Computed values

* rhombohedral PdBaCl₆ [R3̄m, no. 166]: r2SCAN electronic dielectric permittivity ε_el (r2SCAN meta-GGA) 5.81
* rhombohedral WHgBa₂O₆ [R3̄, no. 148]: r2SCAN electronic dielectric permittivity ε_el (r2SCAN meta-GGA) 5.05